Computed values

* W(110) (clean surface), surface W atom (bonded to H and 10 W; level with the adsorbate-free surface's top heavy atom; one of 2 alike) beside reacted HCl (split into Cl (on W) and H (on W)), θ = 0.88 nm⁻²: r2SCAN on r2SCAN+rVV10 geometries (remark: other products may be lower) ground-state partial charge on W from Bader analysis 0.13 e, final-state partial charge on W from Bader analysis, including the charge of the core hole -0.45 e, difference between the highest and lowest initial-state W 4f7/2 shifts of like atoms 0.11 eV